| formula | space group | theory | result |
|---|---|---|---|
| copper(II) gallate | I41/amd | r2SCAN | basal-plane hole effective mass 1.6 m0; m_h* along c 28 m0 |
| C16H14OS | Pc | r2SCAN+rVV10 | hole effective mass at 6° from the normal to the bc plane 5.7 m0; b-axis hole effective mass 15 m0; hole effective mass at 6° from the c axis 16 m0 |
| Fe2Ba2OS2F2 | I4/mmm | r2SCAN | basal-plane hole effective mass 3.9 m0 |
| ordered FrBr0.8Cl0.2 | Immm | r2SCAN+rVV10 | b-axis hole effective mass 0.86 m0; hole eff. mass (a direction) 17 m0; m_h* along c 27 m0 |
| PdCuP2O7 | C2/c | r2SCAN | hole effective mass at 5° from the c axis 2.3 m0; b-axis hole effective mass 12 m0; hole effective mass at 5° from the normal to the bc plane 14 m0 |
| Cs2TiOF4 | Cmcm | r2SCAN | hole eff. mass (a direction) 1.7 m0; m_h* along c 20 m0 |
| VInTe2O8 | P21/c | r2SCAN+rVV10 | m* of holes at 3° from the a-axis 5.5 m0; hole eff. mass (3° from ab-plane normal) 7.7 m0; b-axis hole effective mass 10 m0 |
| C2H5Li2NO6S | Pna21 | r2SCAN+rVV10 | m_h* along c 7.5 m0; hole eff. mass (a direction) 49 m0 |
| PdAg3F6 | Fmmm | r2SCAN | hole eff. mass (a direction) 3.3 m0; m_h* along c 13 m0; b-axis hole effective mass 15 m0 |
| Bi2K2CsBr9 | P321 | r2SCAN+rVV10 | basal-plane hole effective mass 2.7 m0; m_h* along c 0.50 m0 |
| LiK3As2O7 | C2221 | r2SCAN | m_h* along c 10 m0; hole eff. mass (a direction) 30 m0 |
| WFeBa2O6 | Immm | r2SCAN+U | m_h* along c 2.7 m0; hole eff. mass (a direction) 5.5 m0; b-axis hole effective mass 8.0 m0 |
| NdTl3Sb2Se6 | C2/m | r2SCAN+rVV10 | m* of holes at 14° from the a-axis 0.78 m0; b-axis hole effective mass 0.98 m0; hole eff. mass (14° from ab-plane normal) 1.9 m0 |
| GaC5NH5I3 | P-1 | r2SCAN+rVV10 | [1−10] hole mass 2.8 m0; hole effective mass m_h* at 12° to the [110] axis 42 m0 |
| ScAsO4·H2O | P-1 | r2SCAN | m_h* along c 4.4 m0; hole effective mass m_h* at 13° to the [110] axis 7.5 m0; hole effective mass m_h* at 8° to the [1−10] axis 19 m0 |
| TiTlNa2Cl6 | P1 | r2SCAN+U+rVV10 | hole effective mass at 18° from the normal to the bc plane 2.0 m0; hole effective mass m_h* at 12° to the [1−1−1] axis 3.3 m0; hole effective mass m_h* at 19° to the [01−1] axis 13 m0 |